Computed values

HgBe3S3Se in R3m by DFT-r2SCAN => computed lowest direct band-gap energy E_dir 1.623 eV
Na2PtI6 in R-3, uniaxial [11-20] strain of -3% by r²SCAN+D3(BJ) => computed lowest direct band-gap energy E_dir 1.510 eV
GaAl2P3 in P3m1, +2% uniaxial strain along [0001] by rSCAN => computed lowest direct band-gap energy E_dir 2.539 eV
ordered CdS0.6Te0.4 in I-4m2 by revPBE0 => computed lowest direct band-gap energy E_dir 2.085 eV
ordered InP0.8Sb0.2 in I-4m2 by DFT-HSE06 => computed lowest direct band-gap energy E_dir 0.722 eV
CsSrGaCl6 in P312 by DFT-HSE06 => computed lowest direct band-gap energy E_dir 5.207 eV
Li6Au2IBr3 in C2 by DD-r²SCANH => computed lowest direct band-gap energy E_dir 3.504 eV
InGa3AlN5 in R3m by DFT-r2SCAN => computed lowest direct band-gap energy E_dir 1.152 eV
Zn2Cd3S2Te3 in Imm2 by TASK => computed lowest direct band-gap energy E_dir 1.837 eV
MgZn2Sc2O6 in R3m by TASK => computed lowest direct band-gap energy E_dir 4.205 eV
Ba2H3I in P-3m1 by DFT (LDA) => computed lowest direct band-gap energy E_dir 2.300 eV
Cd2HgSe3 in P-4m2 by DFT-r2SCAN => computed lowest direct band-gap energy E_dir 0.409 eV
NBrCl in P-1, (100) biaxial strain, ε = +0.8% by evGW@r²SCAN => computed lowest direct band-gap energy E_dir 5.534 eV
Cd4BeTe5 in R3m by DFT-HSE06 => computed lowest direct band-gap energy E_dir 1.743 eV
Al3NPAs in P3m1 by HSE12 => computed lowest direct band-gap energy E_dir 0.473 eV, hole conductivity effective mass (directional harmonic mean) 0.297 m₀
Rb2PtSe2 in Immm, lattice parameters set to Rb2PtS2 values by DD-RSH-CAM => computed lowest direct band-gap energy E_dir 3.369 eV
Cs2K2OBr2 in I4/mmm by WC => computed lowest direct band-gap energy E_dir 1.416 eV
Mg3CdSTe3 in R3m by TM => computed lowest direct band-gap energy E_dir 1.864 eV
CaZn4Se4Te in Imm2 by GW (G₀W₀@HSE06) => computed lowest direct band-gap energy E_dir 2.476 eV
InGaY4N6 in Cm by evGW@r²SCAN => computed lowest direct band-gap energy E_dir 2.072 eV
Sr2ScTaO6 in P4/mmm, on the lattice of Ba2ScTaO6 by DFT-HSE06 => computed lowest direct band-gap energy E_dir 4.619 eV
Mg2Te3O in P2_1 by DFT-PBEsol => computed lowest direct band-gap energy E_dir 1.192 eV
calcium metavanadate in C2/m by RS-DDH => computed lowest direct band-gap energy E_dir 5.460 eV
4H-tin disulfide, (0001) biaxial strain, ε = +2% by HSE06+D3(BJ) => computed lowest direct band-gap energy E_dir 2.375 eV; vs experimental value: unstrained SnS2 (CdI2 type (C6), P-3m1): smallest direct gap = 2.88 eV (direct transition, optical absorption)